Calculated properties

Calculations on a random alloy of Fe0.5Al0.5F3 (space group R-3c) with HSE06 hybrid DFT yield a calculated bandgap energy of 5.46 eV.
Calculations on BaLa2MnS5 (space group I4/mcm) with r2SCAN meta-GGA yield a calculated bandgap energy of 1.59 eV.